First-principles data

Yb4H4BrCl3 (I4mm)
functional: r²SCAN
formation energy per atom: -1.65 eV/atom

Ti2MnTe6 (P-3m1)
functional: HSE
maximum local spin moment: 3.904 μB

rutile-type MoO2, (110) face, 3.5 Å thick film
functional: SCAN+rVV10
remark: doubtful: it includes the strain energy of another functional's geometry
surface energy: 1.91 J/m2

Hf5In (P-62m), (10-10) surface, 18.8 Å film
functional: r2SCAN+D3(BJ)
remark: doubtful: it includes the strain energy of another functional's geometry
surface energy: 2.50 J/m2

Fe2Ni10AsP (I4/mmm)
functional: GGA-PBEsol
volume: 11.4 A^3/atom

CaRuBN (P4/nmm)
functional: DFT-LDA
density of states N(E) averaged over approximately E_F ± 0.4 eV: 0.535 states/eV per atom

Ti2CuAl (P21/m), (001) surface, 22.5 Å film
functional: WC
vacuum work function: 4.21 eV

Zr2InN MAX phase, Cd_In defect, 1-in-8 replacement
functional: r²SCAN
density of states N(E) averaged over approximately E_F ± 0.4 eV: 0.391 states/eV per atom